GFN1-xTB (tight binding) run on TaRu7 [Fm-3m] finished: average volume per atom = 14.1 Å³ per atom
BEEF-vdW run on Si2AsP [Amm2], using the Ge2AsP cell parameters finished: density of states within about 0.4 eV of the Fermi energy = 0.227 states/eV per atom
SevenNet-l3i5 (machine-learned potential) run on Ca2GaTaO6 [I4/m] finished: average volume per atom = 11.9 Å³ per atom
DFT (r2SCAN) run on Zn3InAlSe6 [R3], +3% biaxial strain in the (0001) plane finished: electron effective mass = 0.16 m0
MACE-MPA-0 (machine-learned potential) run on Co2MnAl4 [I4mm] (remark: not the ground state; doubtful: it relaxed to a cell whose proportions differ from the given one's by over 8%; without LO-TO splitting) finished: highest Γ-point phonon frequency = 324 cm-1
PBEsol+DMFT run on TiVMo2O6 [R3], -2% [0001] uniaxial strain finished: computed band gap = 0.00 eV
PET-OMAD-S (machine-learned potential) run on Ir8Li3MgGe4 [I4/mmm] (remark: without LO-TO splitting) finished: highest Γ-point phonon frequency = 490 cm-1
PET-MAD-S 1.6 (machine-learned potential) run on SrMgSb [I4/mmm] (remark: without LO-TO splitting) finished: highest Γ-point phonon frequency = 230 cm-1
hybrid DFT (HSE06) run on trigonal Cr5S6 (remark: not the ground state) finished: net spin moment = 1.64 μB/atom; vs expt.: saturation moment per atom = 0.05 μB (ordered NiAs type, maximum value, in ferrimagnetic state above 158 K)
DSH+SOC run on C8H20Cu2I2N4S4 [P-1], (010)-plane biaxial strain: +1.5%, cell clamped out of plane finished: computed band gap = 4.95 eV
MACE-MPA-0 (machine-learned potential) run on Ba3SnO5 [P-43m] finished: frequency of the lowest Γ-point optical mode (negative values denote imaginary frequencies) = 50.25 cm-1
hybrid DFT (HSE06) run on NbCo2Al3 [P4/mmm] finished: computed band gap = 0.00 eV
DFT-PBEsol run on Cd6BeS3Te4 [R3m], under an applied pressure of 8 GPa finished: average volume per atom = 25.0 Å³ per atom
DFT (LDA) run on Na2HCl [P4/mmm] finished: Debye characteristic temperature from elastic data = 391.3 K
DFT (r2SCAN) run on LaMoAl4 [Pmma] finished: density of states within about 0.4 eV of the Fermi energy = 0.483 states/eV per atom
DFT-PBEsol run on UPd2Al3 [P6/mmm] (remark: not the ground state) finished: density of states within about 0.2 eV of the Fermi energy = 1.429 states/eV per atom, spin polarization around the Fermi energy = 70.57 %, Voigt–Reuss–Hill shear modulus = 70.82 GPa, Young's modulus (Voigt–Reuss–Hill average) = 180.5 GPa, elastic constant C11 = 211.5 GPa, elastic constant C12 = 89.83 GPa